Simulation summary

With r2SCAN meta-GGA, we obtain for Hf2TiAlN in P4/mmm a position of the reflectivity dip of 660 nm and a R at the reflectance dip of 45 %. With r2SCAN meta-GGA, we obtain for Pt2SnSb in Pmma a reflectance at 450 nm of 54 %, a reflectance at 550 nm of 64 %, a reflectance at 633 nm of 65 % and a reflectance at 650 nm of 65 %. Calculations on ZnAl4S7 in Pmn21 with r2SCAN+rVV10 yield a ΔEf of -1.13 eV per atom. With r2SCAN meta-GGA, we obtain for MgPtCm2O6 in P21/c a hole effective mass perpendicular to the bc plane of 3.0 m₀, a hole effective mass along [010] of 3.5 m₀ and a hole effective mass along the c axis of 4.6 m₀.